{"formula": "TiTa2Si6", "sg": "C222", "xc": "PET-MAD-S 1.6 (machine-learned potential)", "V/N [A^3/atom]": 14.1}
{"formula": "Sn3Se4Te2", "sg": "P-3m1", "xc": "vdW-DF2", "DOS near E_F (about ±0.2 eV) [states/eV per atom]": 0.413}
{"formula": "hexagonal gallium(III) sulfide", "case": "+2% biaxial strain in the (0001) plane, other dimensions held", "measured": "unstrained Ga2S3 (Cc): band gap 3.2 eV", "xc": "DD-r2SCANH", "calculated smallest direct gap [eV]": 3.478}
{"formula": "V2Rh3Ir3", "sg": "P-6m2", "xc": "DFT (PBEsol)", "formation energy per atom [eV/atom]": -0.47}
{"formula": "HfPtS4", "sg": "P-3m1", "case": "-1% biaxial strain in the (0001) plane", "xc": "rVV10", "calculated energy gap [eV]": 0.62}
{"formula": "Cd3SeTe2", "sg": "Imm2", "xc": "MS2", "remark": "doubtful: it includes the strain energy of another functional's geometry", "formation energy per atom [eV/atom]": -0.45}
{"formula": "NaLi3Be2Te3S", "sg": "Cm", "xc": "HSE06 hybrid DFT", "highest phonon frequency at q = 0 for the cell used in the calculation [cm⁻¹]": 558.0}
{"formula": "PdPtH6", "sg": "R-3", "xc": "SevenNet-l3i5 (machine-learned potential)", "softest optical mode frequency at q = 0 (negative if unstable) [cm⁻¹]": -432.0}
{"formula": "NiAs-type MgTe", "sg": "P63/mmc", "case": "+1.5% biaxial strain in the (0001) plane, other dimensions held", "measured": "unstrained MgTe (zincblende, F-43m): band gap 3.4 eV (direct, low temperature)", "xc": "TPSSh", "calculated energy gap [eV]": 1.50}
{"formula": "Cs2PbCl2At2", "sg": "I4/mmm", "case": "+1% uniaxial strain along [110]", "xc": "DFT-LDA", "V/N [A^3/atom]": 41.2}
{"formula": "TiMoAgAl", "sg": "Pmmm", "xc": "DFT (PBEsol)", "polycrystalline Poisson's ratio ν (Hill average)": 0.322, "longitudinal acoustic velocity (polycrystalline average) [km/s]": 5.768, "S-wave velocity of the polycrystalline material [km/s]": 2.956, "θ_D from the mean sound velocity [K]": 396.7}
{"formula": "GeBiTe2Se", "sg": "C2", "case": "-0.5% biaxial strain in the (001) plane", "xc": "DD-r2SCANH", "calculated smallest direct gap [eV]": 0.872}